First-principles data

Task: estimate the RPBE+D4 result for Cu self-diffusion in bulk Cu (remark: the same calculation in r2SCAN missed its lab check).
Answer: migration barrier of the Cu vacancy 0.82 eV and migration barrier of the Cu self-interstitial 0.16 eV